DFT results

crystal, system, theory, remark, result
one layer of pseudomorphic Mo on W(110), -, PBEsol, the added element's arrangement is assumed, work function Φ 4.65 eV
clean Rh(111), "reaction aniline → NHPh* + H* (by N-H scission), 0.99 nm² supercell, gas pressure 10 Pa", transition-state theory on optB88-vdW//r²SCAN+rVV10, r2SCAN+rVV10 missed its lab check on sticking probabilities; assumes that the H is carried off; its electronic state is in doubt; r2SCAN+rVV10's magnetism here may be an artefact, "base-10 logarithm of the per-site net rate in s⁻¹ at 150 °C, assuming no competing reactions 2.6; base-10 logarithm of the per-site net rate in s⁻¹ at 250 °C, assuming no competing reactions 4.2; base-10 logarithm of the per-site net rate in s⁻¹ at 350 °C, assuming no competing reactions 4.3; base-10 logarithm of the per-site net rate in s⁻¹ at 450 °C, assuming no competing reactions 4.3"